Calculated properties

trigonal Au2CaSn2Sr (11-20) [P-3m1, no. 164], film thickness 4.8 Å by PET-OMat-S (machine-learned potential) → surface energy σ 0.62 J/m^2
tetragonal AsTiV (100) [P4/nmm, no. 129], film thickness 7.1 Å by vdW-DF2 (remark: doubtful: it includes the strain energy of another functional's geometry) → surface energy σ 1.53 J/m^2
Pd2ZnIn2 [P4/mbm], (100) surface, 6.9 Å film by r²SCAN → surface energy σ 1.34 J/m^2
Y3IrPd2Al3 [P-62m], (10-10) surface, 6.0 Å film by DFT-LDA (remark: doubtful: it includes the strain energy of another functional's geometry) → surface energy σ 1.62 J/m^2